Ba4Hf3O10 in I4/mmm by DFT-r2SCAN -> softest optical mode frequency at q = 0 (negative if unstable) 51.90 1/cm
Y3Co2Ga in P4/mmm by DFT-r2SCAN -> softest optical mode frequency at q = 0 (negative if unstable) 73.84 1/cm
Ti3Ir2NiAl3 in P-62m, +3% (0001) biaxial strain by DFT-HSE06 -> softest optical mode frequency at q = 0 (negative if unstable) 95.99 1/cm
CdYAl4 in Immm by DFT-PBEsol -> softest optical mode frequency at q = 0 (negative if unstable) 36.78 1/cm
Hf3Sn in Pm-3m by HISS -> softest optical mode frequency at q = 0 (negative if unstable) 117.5 1/cm
Cu8PdPt in P4/m by MACE-MPA-0 (machine-learned potential) -> softest optical mode frequency at q = 0 (negative if unstable) 94.91 1/cm
CaSn2Te3 in P-3m1 by PET-MAD-S 1.6 (machine-learned potential) -> softest optical mode frequency at q = 0 (negative if unstable) 43.19 1/cm
PdTeSe in P21/c, +1.6% strain applied along the [010] axis by rVV10 -> softest optical mode frequency at q = 0 (negative if unstable) 52.01 1/cm
SrIrCoB2 in I-4m2 by DFT-PBEsol -> softest optical mode frequency at q = 0 (negative if unstable) 105.6 1/cm
B19 VPt in Pmma, +0.8% uniaxial strain along [010] by MEAM (force field) -> softest optical mode frequency at q = 0 (negative if unstable) 85.57 1/cm
V2CIn in P63/mmc by PET-OMat-S (machine-learned potential) -> softest optical mode frequency at q = 0 (negative if unstable) 68.59 1/cm
Si3Ge3N8 in R-3m, on the lattice of Zr3Si3N8 by DFT-r2SCAN -> softest optical mode frequency at q = 0 (negative if unstable) 158.5 1/cm